r2SCAN+rVV10 run on β-Si3N4(0001) surface terminated with 6.0 NH2 and 6.0 NH per nm², loss peak (mostly the N-H stretch of hydrogen-bonded NH2 bonded to Hf and Si) in the infrared difference spectrum (after less before, reacting groups only, field normal to the surface, 20 cm-1 line width) of the step N-HfCl3* + NH3 → N-HfCl2(NH2)* + HCl (earlier: HfCl4 binds at N-H and loses Cl as HCl), A_cell = 1.5 nm² (remark: such values missed their lab check in r2SCAN+rVV10; the product may have lower forms) finished: wave number (harmonic) = 3320 1/cm
rev-vdW-DF2 run on inward diffusion of N on ferromagnetic Ni (111), θ_N = 4.2 nm⁻² (2 atoms/cell), least-bound atom, IS: lowest subsurface minimum at depth ≤ 2.15 Å, FS: lowest minimum at depth 2.15–4.3 Å, rest of the adlayer still adsorbed (remark: not checked against measurements; not the effective barrier, as the route passes a lower minimum that would trap the atom) finished: energy of the saddle point relative to the starting site, without zero-point energy = 1.96 eV
r2SCAN run on cubic CoSi (P2_13), B20 structure, uniaxial tension along [110] finished: minimum eigenvalue of the acoustic tensor at 12.5% tensile strain = 22.5 GPa
LAK on r2SCAN geometries run on GaAs (F-43m) with B on 1.56% of the Ga sites (3.4×10²⁰ cm⁻³), periodic array of neutral dopants, at the undoped r2SCAN lattice, no spin-orbit coupling (remark: not checked against measurements) finished: calculated band gap of the pristine host = 1.416 eV, calculated gap between occupied and unoccupied bands of the doped supercell at the sampled k-points = 1.338 eV
r2SCAN+rVV10 + harmonic transition-state theory on rescaled r2SCAN geometries and vibrations run on tetragonal RuO2 (P4_2/mnm), B diffusing interstitially, along the [001] axis of maximum diffusivity (remark: not checked against measurements; run without spin, though r2SCAN would give the crystal moments) finished: base-10 logarithm of the diffusivity D (m²/s) at 100 °C = -24.4, base-10 logarithm of the diffusivity D (m²/s) at 400 °C = -16.2, base-10 logarithm of the diffusivity D (m²/s) at 800 °C = -12.4, effective activation energy of diffusivity, −kB d(ln D)/d(1/T), at 400 °C = 1.36 eV, log₁₀ of the diffusivity prefactor in m²/s at 400 °C = -6.0
PBEsol ΔSCF on r2SCAN+rVV10 geometries run on hydroxylated (1-102) surface of α-Al2O3 with OH coverages of 4.1 nm⁻² (terminal) and 4.1 nm⁻² (bridging), Si atom (in C3H9Si; bonded to 3 C, and to O of the surface) of reacted SiMe3Cl (split into C3H9Si (on O) and Cl (on Al)), adsorbed at a surface density of 0.82 × 10¹⁴ per cm² (remark: not checked against measurements; other products may be lower) finished: Si 2p3/2 binding energy minus that of Si bonded to 3 C and one Cl in Si(CH3)3Cl gas = -0.68 eV
r2SCAN run on baddeleyite (ZrO2), (Nb_Zr–Y_Zr) defect complex, net charge 0 e (remark: such values missed their lab check) finished: initial-state O 1s core-level binding-energy shift relative to the perfect crystal (single atom 3.0 Å from the defect center, lower value of the 2 inequivalent sites at that distance) = -0.12 eV, O 1s BE shift vs. defect-free bulk in the initial-state approximation (single atom 3.0 Å from the defect centre, higher-valued of 2 environments at this distance) = 0.24 eV, initial-state ΔBE(O 1s) vs. defect-free crystal (single atom at r = 3.3 Å from defect center) = -0.27 eV, initial-state O 1s core-level binding-energy shift relative to the perfect crystal (single atom 3.8 Å from the defect center, lower value of the 2 inequivalent sites at that distance) = -0.22 eV, O 1s BE shift vs. defect-free bulk in the initial-state approximation (single atom 3.8 Å from the defect centre, higher-valued of 2 environments at this distance) = 0.17 eV, initial-state ΔBE(O 1s) vs. defect-free crystal (single atom at r = 4.0 Å from defect center) = 0.29 eV
r2SCAN run on cubic ScN (Fm-3m), under uniaxial tension along [100], all other stress components relaxed (remark: past the first instability in r2SCAN) finished: lateral strain ε_lat normal to the plane containing the load axis and [010] at 20% longitudinal tensile strain = -2.8 %, lateral strain ε_lat normal to the plane containing the load axis and [010] at 22.5% longitudinal tensile strain = -3.0 %, lateral strain ε_lat normal to the plane containing the load axis and [010] at 25% longitudinal tensile strain = -3.1 %
r2SCAN-D4/SMD//B3LYP-D4 run on Ge–Si bond cleavage in GeH2(OH)-SiH3 (a cluster model of SiGe) by NH2O⁻ in aqueous solution, 3 additional explicit water molecules, 1 M etchant, associative mechanism (remark: this method missed its lab check; ωB97M-V's barriers for Ge and SiGe are far above those from measured etch rates) finished: overall free-energy barrier ΔG‡ (25 °C, largest climb from the reactants or any earlier minimum) = 85.4 kJ/mol, lg(k/s⁻¹) per bond from Eyring theory at 25 °C and c(etchant) = 1 mol/L = -2.2
r2SCAN run on trigonal Pt2Al3 (P-3m1), unsupported 0.52-nm-thick nanosheet with (0001) faces, made, 5-atomic-layer slab, Al-terminated on both sides, unrelaxed spacing of 0.97 Å to the subsurface Pt layer (remark: this method missed its lab check on elements' work functions) finished: electron work function = 4.51 eV
binary-encounter-Bethe (BEB) theory on Hartree-Fock orbitals with an ωB97M-V threshold run on gaseous CoCp(C2Me2)(CO), name: (2-butyne)(carbonyl)(cyclopentadienyl)cobalt (remark: not checked against measurements; its ionization threshold is unsure) finished: k_ion (Maxwellian electrons, kBT = 2 eV) = 1.1e-15 m³/s, k_ion (Maxwellian electrons, kBT = 3 eV) = 6.3e-15 m³/s, k_ion (Maxwellian electrons, kBT = 5 eV) = 3.4e-14 m³/s, k_ion (Maxwellian electrons, kBT = 10 eV) = 1.7e-13 m³/s
PBEsol run on clean, 2×1-reconstructed (001) face of silicon, band of the Si-H stretch of SiH3 bonded to C (the lower in wavenumber of 2 such; 2 modes per cell) at the reacting site after the step SiH4(g) → SiH3* + H* (at the two atoms of one dimer (bare Si and bare C)), A_cell = 2.4 nm² (remark: not checked against measurements; another conformer than in r2SCAN+rVV10; the product may have lower forms) finished: infrared band strength per cell for out-of-plane polarisation = 1.2 km/mol
r2SCAN on r2SCAN+rVV10 geometries run on vitreous GeSe2, reaction Ge-Se + H2S → Ge-SH + H-Se of one molecule with one Ge-Se bond, lowest identified by screening such bonds (remark: the same calculation in r2SCAN+rVV10 missed its lab check on reaction energies; a learned potential made the glass) finished: energy of the product minus that of the free molecule plus the empty glass = 0.11 eV
ωB97M-V with measured sublimation enthalpies run on reaction MoCp2Cl2(g) + 5/4 NH3(g) → Mo(s) + 7/4 CpH(g) + 5/4 HCN(g) + 2 HCl(g) (remark: this method missed its lab check) finished: reaction enthalpy at 298 K = 2.57 eV
LAK on r2SCAN geometries run on amorphous phase of In-Ga-Zn-O with 2:3:1 cation stoichiometry, H atom (of a hydroxyl; nearest O at 0.980 and 1.84 Å; its O has Zn at 1.88 Å (which has 4 O), In at 2.11 Å (6 O)) at interstitial H (charge -1; as a hydroxyl; nearest metals Zn at 2.3 Å, Ga at 2.5 Å, In at 2.7 Å, In at 3.0 Å and Ga at 3.1 Å) (remark: such values missed their lab check, which had only other elements; a learned potential made the glass; it may ionize in a larger cell; metals trap two of the electrons, and in HSE06 such forms are almost never as stable as charge +1; includes a lasting rearrangement of the glass) finished: nuclear quadrupole coupling constant C_Q of ²H = 0.245 MHz, quadrupole asymmetry parameter η = 0.07
r2SCAN run on oxygen-vacancy–nitrogen complex near the interface of a-Al2O3-capped β-Ga2O3(-201), 0.7 Å into the a-Al2O3 from interface 2 (remark: one site in one model; a metastable level in HSE06; includes a wider rearrangement of the stack; an unsure charge correction; the same calculation in HSE06 missed its lab check) finished: (+5/+4) trap energy level above the β-Ga2O3 valence band (ET − EV) = 1.04 eV